crystal, theory, remark, thermodynamic energy threshold E_thr at 0 K [eV]
gas-phase dissociative ionization e⁻ + ZrCl(OMe) → ZrCl + OCH3⁺ (rearranged) + 2 e⁻, ωB97M-V//ωB97X-D3(BJ), not checked against measurements; a ground state's spin is unsure, 12.35
gas-phase ion-pair formation e⁻ + AlMe3(OH2) → AlMe3⁻ + H2O⁺ + e⁻, CCSD(T)//ωB97X-D3(BJ), not checked against measurements, 13.24